crystal & system & method & remark & result \\
\hline
amorphous Ga-Zn oxide (Ga:Zn = 1:1) & Ga atom (bonded to 4 O; 3.54 Å from the defect) at an O vacancy holding one H (charge -1; as H on metal; the missing O was bonded to 2 Ga and 1 Zn; nearest metals Ga at 1.9 Å, Zn at 2.1 Å, Ga at 2.6 Å, Zn at 3.0 Å and Zn at 3.1 Å) & LAK on r2SCAN geometries & such values missed their lab check; a learned potential made the glass; metals trap two of the electrons; the sign means little, as η is near 1 & C_Q (e²qQ/h) of ⁷¹Ga -12.5 MHz \\
HF adsorbed on a silicon-terminated Mo₃Si(110) slab precovered with 14.8 fluorine atoms per nm² & 1.35 nm² cell & rev-vdW-DF2 & the surface itself rearranges; the layer rearranges into a lower form than its reference; may include a further rebuilding of the surface & Bader net charge Q_ads -0.01 e; work function change upon adsorption, ΔΦ 0.10 eV; largest harmonic frequency of the adsorbed species 3767 cm⁻¹ \\
oxygen vacancy (V_O) close to the interface of gallium-terminated GaAs(001) with Al₂O₃ & 1.3 Å into the amorphous Al2O3 from interface 2, the lower cation-terminated (001) face of GaAs against Al2O3, at a site bonded to 2 Al + 1 Ga & DFT-HSE06 & one site in one model & net spin moment, q = +1 1 Bohr magnetons; closest Al···Ga approach across the vacancy at charge state +1 3.22 angstrom; highest Hirshfeld atomic spin density, on Ga, q = +1 0.48 Bohr magnetons \\
an SnS-type monolayer of SiGeSe2 (Si and Se above, Ge and Se below) & in a form with the polar displacement along the diagonal, on its own relaxed lattice & DFT-PBEsol & not checked against measurements; the gap closes, so it's sensitive to the k-mesh & total energy with respect to the polar structure 12.70 meV per 4-atom cell \\